Calculated properties

- Si2GeC (P-4m2): DFT (PBE) (remark: doubtful: the cell and its end members may not have kept one structure) E_mix (ref. SiGe and SiC, both F-43m) 428.1 meV/atom
- Si4GeC3 (P-43m): r2SCAN meta-GGA (remark: doubtful: it includes the strain energy of another functional's geometry) E_mix (ref. SiGe and SiC, both F-43m) 427.3 meV/atom